First-principles data

| Formula | Case | Functional | Remark | Result |
|---|---|---|---|---|
| rhodium cluster (n = 2) on a bare RuAl(110) substrate | most stable horizontal arrangement | DFT-PBEsol | - | minimum intra-cluster Rh-Rh bond length 2.59 Å; min. distance to a surface aluminum atom 2.39 Å; total Bader charge of the cluster -1.51 e; Σm_Hirshfeld over the cluster atoms (spin only) 0.0 Bohr magnetons; adhesion energy relative to the free cluster frozen in its supported geometry (positive = bound) 8.85 eV |
| 6-atom Rh cluster on TiN(111), with a full layer of O in the places of the next N, and H on one O in three | lowest in energy among the heaped or upright isomers | r2SCAN+rVV10 | the program warned about an electronic state; an idealized termination | minimum intra-cluster Rh-Rh bond length 2.45 Å; min. distance to a surface oxygen atom 2.08 Å; total Bader charge of the cluster 0.50 e; Σm_Hirshfeld over the cluster atoms (spin only) 8.5 Bohr magnetons; adhesion energy relative to the free cluster frozen in its supported geometry (positive = bound) 3.60 eV |
| a 2-atom Rh cluster on hydroxylated α-Al2O3(0001), with 15.3 bridging OH per nm² | lowest heaped or upright form | r2SCAN+rVV10 | - | minimum intra-cluster Rh-Rh bond length 2.22 Å; min. distance to a surface oxygen atom 2.14 Å; total Bader charge of the cluster -0.04 e; Σm_Hirshfeld over the cluster atoms (spin only) 4.0 Bohr magnetons; adhesion energy relative to the free cluster frozen in its supported geometry (positive = bound) 1.54 eV |
| Rh 2-mer on Si(111) with a complete CH3 termination of one CH3 on every top Si atom | lowest in energy among the heaped or upright isomers | r2SCAN+rVV10 | may include a change of the surface itself | minimum intra-cluster Rh-Rh bond length 2.46 Å; min. distance to a surface hydrogen atom 1.91 Å; total Bader charge of the cluster -0.06 e; Σm_Hirshfeld over the cluster atoms (spin only) 1.7 Bohr magnetons; adhesion energy relative to the free cluster frozen in its supported geometry (positive = bound) 2.12 eV |
| cluster of 6 Rh atoms on Pt(111) | most stable horizontal arrangement | r2SCAN+rVV10 | its magnetic state differs between methods | minimum intra-cluster Rh-Rh bond length 2.57 Å; min. distance to a surface platinum atom 2.59 Å; total Bader charge of the cluster 0.80 e; Σm_Hirshfeld over the cluster atoms (spin only) 8.1 Bohr magnetons; adhesion energy relative to the free cluster frozen in its supported geometry (positive = bound) 15.82 eV |
| cluster of 4 Rh atoms on Ti(0001) | most stable horizontal arrangement | DFT-PBEsol | includes a change of the slab's own moment; the program warned about an electronic state; the slab's magnetism may be an artefact | minimum intra-cluster Rh-Rh bond length 2.71 Å; min. distance to a surface titanium atom 2.29 Å; Σm_Hirshfeld over the cluster atoms (spin only) 0.0 Bohr magnetons; adhesion energy relative to the free cluster frozen in its supported geometry (positive = bound) 23.79 eV |
| Rh_3 on Mo(110)-(2×1)-O (0.5 ML, threefold hollow sites) | lowest-energy structure found, surface reactions included | r2SCAN+rVV10 | it reacts with the surface, and a lower structure may well be missing | minimum intra-cluster Rh-Rh bond length 2.76 Å; min. distance to a surface molybdenum atom 2.41 Å; total Bader charge of the cluster -1.33 e; Σm_Hirshfeld over the cluster atoms (spin only) 0.0 Bohr magnetons; adhesion energy relative to the free cluster frozen in its supported geometry (positive = bound) 13.07 eV |
| cluster of 6 Rh atoms on W(110) | most stable horizontal arrangement | r2SCAN+rVV10 | - | minimum intra-cluster Rh-Rh bond length 2.78 Å; min. distance to a surface tungsten atom 2.43 Å; total Bader charge of the cluster -3.76 e; Σm_Hirshfeld over the cluster atoms (spin only) 0.0 Bohr magnetons; adhesion energy relative to the free cluster frozen in its supported geometry (positive = bound) 31.81 eV |
| Rh3 supported on trimethylsilylated α-cristobalite SiO2(101) with OSiMe3 and OH surface densities of 2.4 and 2.4 nm⁻², respectively | lowest in energy among the heaped or upright isomers | r2SCAN+rVV10 | an atom lies within the surface | minimum intra-cluster Rh-Rh bond length 2.34 Å; min. distance to a surface hydrogen atom 2.10 Å; total Bader charge of the cluster 0.09 e; Σm_Hirshfeld over the cluster atoms (spin only) 3.0 Bohr magnetons; adhesion energy relative to the free cluster frozen in its supported geometry (positive = bound) 2.07 eV |
| cluster of 6 Rh atoms on Cu(100) | most stable horizontal arrangement | r2SCAN+rVV10 | - | minimum intra-cluster Rh-Rh bond length 2.46 Å; min. distance to a surface copper atom 2.51 Å; total Bader charge of the cluster -0.95 e; Σm_Hirshfeld over the cluster atoms (spin only) 3.6 Bohr magnetons; adhesion energy relative to the free cluster frozen in its supported geometry (positive = bound) 15.02 eV |
| a 5-atom Rh cluster on Ag(111) | lowest flat-lying form | r2SCAN+rVV10 | - | minimum intra-cluster Rh-Rh bond length 2.39 Å; min. distance to a surface silver atom 2.63 Å; total Bader charge of the cluster -0.30 e; Σm_Hirshfeld over the cluster atoms (spin only) 4.6 Bohr magnetons; adhesion energy relative to the free cluster frozen in its supported geometry (positive = bound) 8.65 eV |
| a 2-atom Rh cluster on bare RuO2(110) | lowest flat-lying form | DFT-PBEsol | the slab's magnetism may be an artefact | minimum intra-cluster Rh-Rh bond length 2.54 Å; min. distance to a surface oxygen atom 1.92 Å; total Bader charge of the cluster 0.92 e; Σm_Hirshfeld over the cluster atoms (spin only) 0.0 Bohr magnetons; adhesion energy relative to the free cluster frozen in its supported geometry (positive = bound) 6.04 eV |
| Rh_6 supported on β-Si3N4 (10-10) with 4.5 NH2 per nm² and 4.5 NH per nm² | most stable horizontal arrangement | r2SCAN+rVV10 | a lower flat form between the capping groups may have been missed | minimum intra-cluster Rh-Rh bond length 2.33 Å; min. distance to a surface hydrogen atom 2.12 Å; total Bader charge of the cluster -0.21 e; Σm_Hirshfeld over the cluster atoms (spin only) 5.8 Bohr magnetons; adhesion energy relative to the free cluster frozen in its supported geometry (positive = bound) 4.09 eV |
| Rh_n cluster (n = 2) on a clean wurtzite ZnO(10-10) slab | most stable horizontal arrangement | r2SCAN+rVV10 | - | minimum intra-cluster Rh-Rh bond length 2.31 Å; min. distance to a surface oxygen atom 2.10 Å; total Bader charge of the cluster 0.28 e; Σm_Hirshfeld over the cluster atoms (spin only) 3.6 Bohr magnetons; adhesion energy relative to the free cluster frozen in its supported geometry (positive = bound) 3.92 eV |
| rhodium cluster (n = 4) on a bare TiC(100) substrate | most stable horizontal arrangement | r2SCAN+rVV10 | - | minimum intra-cluster Rh-Rh bond length 2.58 Å; min. distance to a surface carbon atom 1.91 Å; total Bader charge of the cluster -0.62 e; Σm_Hirshfeld over the cluster atoms (spin only) 2.4 Bohr magnetons; adhesion energy relative to the free cluster frozen in its supported geometry (positive = bound) 11.02 eV |
| adsorbed rhodium cluster of 6 atoms on the clean Ta-terminated θ-TaN(0001) surface | lowest in energy among the heaped or upright isomers | DFT-PBEsol | - | minimum intra-cluster Rh-Rh bond length 2.51 Å; min. distance to a surface tantalum atom 2.50 Å; total Bader charge of the cluster -3.36 e; Σm_Hirshfeld over the cluster atoms (spin only) 0.0 Bohr magnetons; adhesion energy relative to the free cluster frozen in its supported geometry (positive = bound) 23.80 eV |